DFT-r2SCAN gives the (111) surface of Ca2MgWO6 (space group P21/c) a surface energy σ of 1.3 J m⁻².
DFT-r2SCAN gives the (11-20) surface of Lu6RhBi2 (space group P-62m) a surface energy σ of 1.0 J m⁻².
DFT-r2SCAN predicts that a (100) slab of sigma-phase Ta2Al has a surface energy σ of 2.6 J m⁻².
DFT-r2SCAN gives a (130) slab of orthorhombic Zr4GaC2 (space group Cmcm, #63) a surface energy σ of 1.8 J m⁻².
DFT-r2SCAN predicts that a (12-31) slab of SNAS (Sr3Al3NbSi2O14) has a surface energy σ of 1.4 J m⁻².
DFT-r2SCAN gives a (201) slab of tetragonal YNi4Ge2 (space group P4_2/mnm, #136) (spin polarization neglected) a surface energy σ of 1.6 J m⁻².
DFT-r2SCAN gives a (112) slab of tetragonal In2AlP3 (space group I-4m2, #119) a surface energy σ of 1.1 J m⁻².
r2SCAN+rVV10 gives a (110) slab of tetragonal Na4UO5 (space group I4/m, #87) a surface energy σ of 0.6 J m⁻².
r2SCAN+rVV10 predicts that a (11-22) slab of hexagonal NbBe2 (space group P6_3/mmc, #194) has a surface energy σ of 2.8 J m⁻².
DFT-r2SCAN predicts that a (011) slab of orthorhombic Y2Mo3Ge4 (space group Pnma, #62) has a surface energy σ of 1.6 J m⁻².
DFT-r2SCAN predicts that a (20-1) slab of titanite-type CaAlTaO5 has a surface energy σ of 1.2 J m⁻².
DFT-r2SCAN gives the (11-2) surface of KVO2(SeO4)·H2O (space group P21/c) a surface energy σ of 0.3 J m⁻².
DFT-r2SCAN predicts that a (021) slab of monoclinic CuIn5Se4S4 (space group C2, #5) (remark: perhaps lowered by a distortion) has a surface energy σ of 0.4 J m⁻².
r2SCAN+rVV10 gives the (11-23) surface of CdGa4P4S (space group R3m) (remark: may be polar) a surface energy σ of 1.1 J m⁻².
DFT-r2SCAN predicts that the (001) surface of Ba(O2)2 (space group C2/c) has a surface energy σ of 0.3 J m⁻².
r2SCAN+rVV10 gives a (101) slab of orthorhombic RbSr2BiO5 (space group Immm, #71) a surface energy σ of 0.9 J m⁻².
DFT-r2SCAN gives a (11-26) slab of rhombohedral ScHf2NbCo8 (space group R3m, #160) a surface energy σ of 2.4 J m⁻².
r2SCAN+rVV10 predicts that a (103) slab of tetragonal CuHg2AlTe4 (space group I-4, #82) has a surface energy σ of 0.5 J m⁻².
r2SCAN+rVV10 predicts that a (10-10) slab of hexagonal La3MgBi5 (space group P6_3/mcm, #193) has a surface energy σ of 0.6 J m⁻².
r2SCAN+rVV10 gives a (212) slab of orthorhombic PrRhIn4 (space group Pmma, #51) a surface energy σ of 1.1 J m⁻².
r2SCAN+rVV10 predicts that a (210) slab of orthorhombic RbLi2BO3 (space group Pnma, #62) has a surface energy σ of 0.6 J m⁻².
DFT-r2SCAN predicts that a (01-12) slab of trigonal Ti3Pt2Zn (space group P-3m1, #164) has a surface energy σ of 1.9 J m⁻².
DFT-r2SCAN gives a (101) slab of tetragonal Ba4Bi3O10 (space group I4/mmm, #139) a surface energy σ of 0.6 J m⁻².
DFT-r2SCAN predicts that a (103) slab of tetragonal CdBeGe2N4 (space group I-4, #82) (remark: may be polar) has a surface energy σ of 1.9 J m⁻².
DFT-r2SCAN gives the (103) surface of Zr2Pd3Cd (space group P4/mmm) a surface energy σ of 1.4 J m⁻².
r2SCAN+rVV10 predicts that a (010) slab of orthorhombic In5Te3 (space group Cmcm, #63) has a surface energy σ of 0.4 J m⁻².
r2SCAN+U predicts that the (01-15) surface of Cu2O3 (space group R-3c) has a surface energy σ of 1.1 J m⁻².
DFT-r2SCAN gives a (10-2) slab of cryolite-type sodium hexafluorogallate (remark: perhaps lowered by a distortion) a surface energy σ of 0.5 J m⁻².
DFT-r2SCAN predicts that a (101) slab of orthorhombic La4O4Se3 (space group Amm2, #38) has a surface energy σ of 0.7 J m⁻².
DFT-r2SCAN gives the (313) surface of In2AlN3 (space group Cm) a surface energy σ of 1.6 J m⁻².
DFT-r2SCAN predicts that a (111) slab of cubic ZrIr (space group Pm-3m, #221) has a surface energy σ of 1.6 J m⁻².
DFT-r2SCAN predicts that the (10-11) surface of CaZn2F6 (space group P-31m) has a surface energy σ of 0.6 J m⁻².